DFT results

- LuPa2Sc2Pt5 [No. 11]: r2SCAN meta-GGA magnetic moment 0.0 μB/atom